| Compound | Symmetry | Theory | Result |
|---|---|---|---|
| trigonal In3 Pd2 (01-11) surface | P-3m1, no. 164 | DFT (r2SCAN) | vacuum work function 4.21 eV |
| orthorhombic La3 Sr1 Te4 | Cmmm, no. 65 | DFT (PBEsol) | ρ<sub>calc</sub> 6.35 g/cm^3; energy relative to competing phases 24 meV/atom; density of states at the Fermi level 0.57 per eV per atom |